Q: What does HSE06 (relaxed in HSE06) give for amorphous In-Ga-O (In:Ga = 1:5) containing one interstitial N₂ molecule (adjacent to a void, where the charge 0 state is an N₂ molecule with no metal bound to either N, Fermi energy at the conduction band edge, relative to gaseous N₂) (remark: a learned potential made the glass; not checked against measurements; without dispersion; one site in one model)?
A: The charged-state formation energy (q = 0) is 1.26 eV.

Q: What does r2SCAN give for N on O's site in amorphous InGaZnO4 (cooled at 270 K/ps) (at an O site originally bonded to Ga at 1.88 Å, In at 2.08 Å, Zn at 2.28 Å, In at 2.36 Å, Fermi level at the conduction band minimum, against ½N2 and ½O2) (remark: a learned potential made the glass; not checked against measurements, and a related check on crystals missed; one site in one model)?
A: The charged-state formation energy (q = -1) is 3.80 eV.

Task: estimate the HISS result for V_O near the a-HfO₂/a-InGa₃Zn₂O₈ interface (with the Fermi level at the a-InGa₃Zn₂O₈ VBM and O₂ molecules as reference state, 6.3 Å into a-InGa₃Zn₂O₈ from interface 1, bonds to 2 gallium and 1 indium) (remark: one site in one model; not checked against measurements).
Answer: ΔHf (q = +1) 2.11 eV and ΔHf (q = 0) 3.80 eV

Q: What does RPBE//rev-vdW-DF2 give for NH₂N adsorbed on the Mo(111) surface (remark: the same calculation in rev-vdW-DF2 missed its lab check)?
A: The formation energy relative to NH₃(g) and H₂(g) is 1.05 eV.

Q: What does HSE06 (relaxed in HSE06) give for self-trapped holes (a peroxide at charge +2) in amorphous In-Ga oxide (In:Ga = 2:1) (on atoms within a few Å of an O site at the top of the valence band, originally bonded to Ga at 1.94 Å, In at 2.14 Å, In at 2.14 Å, Fermi level at the conduction band minimum, against the perfect film) (remark: a learned potential made the glass; not checked against measurements, and a related check on crystals missed; one site in one model)?
A: The charged-state formation energy (q = +2) is 2.55 eV and the charged-state formation energy (q = +1) is 1.70 eV.

Q: What does r2SCAN+rVV10//rev-vdW-DF2 give for CH₃C(O)CHCC on Si-terminated CoSi₂(111) (remark: the same calculation in rev-vdW-DF2 missed its lab check; the surface itself rearranges)?
A: The reaction energy to form it from the gases CH₄, H₂O and H₂ is 6.27 eV.

Task: estimate the DD-PBE0 result for the N dopant at the O site of amorphous Ga-Zn-O with cation ratio Ga:Zn = 1:2 (on O site, pre-defect bond distances 1.87 Å to Ga and 1.99/2.20/2.21 Å to Zn, EC − EF = 0, w.r.t. ½N₂ and ½O₂) (remark: a learned potential made the glass; not checked against measurements, and a related check on crystals missed; one site in one model).
Answer: charged-state formation energy (q = +1) 6.57 eV and charged-state formation energy (q = -1) 2.67 eV

Q: What does r2SCAN give for N on O's site in amorphous In-Ga-Zn oxide (In:Ga:Zn = 5:1:6) (at an O site originally bonded to Zn at 1.91 Å, Zn at 1.93 Å, Zn at 1.94 Å, Zn at 1.98 Å, Fermi level at the conduction band minimum, against ½N2 and ½O2) (remark: a learned potential made the glass; not checked against measurements, and a related check on crystals missed; one site in one model)?
A: The charged-state formation energy (q = -1) is 4.41 eV.

Task: estimate the optB88-vdW//rev-vdW-DF2 result for CH3CH(CH2)NC(CH3)NC(CH2)CH3 adsorbed on Cu(111) (remark: the same calculation in rev-vdW-DF2 missed its lab check).
Answer: reaction energy to form it from the gases CH₄, NH₃ and H₂ 7.64 eV

Task: estimate the optB88-vdW//rev-vdW-DF2 result for HCO adsorbed on Sc/Si-terminated ScSi(010) (axes c < a < b) (remark: the same calculation in rev-vdW-DF2 missed its lab check; the program warned about an electronic state).
Answer: reaction energy to form it from the gases CH₄, H₂O and H₂ 0.53 eV

Task: estimate the rev-vdW-DF2 result for CH₃NCH adsorbed on the (010) surface of NiSi with mixed Ni/Si termination (lattice parameters b < a < c) (remark: this method missed its lab check).
Answer: reaction energy to form it from the gases CH₄, NH₃ and H₂ 1.35 eV

Task: estimate the rev-vdW-DF2 result for cyclic C(CH(CH₃)₂)CH₂CH₂CH(CH₃)CHCH adsorbed on Ru(0001) (remark: this method missed its lab check).
Answer: formation energy relative to CH₄(g) and H₂(g) 5.71 eV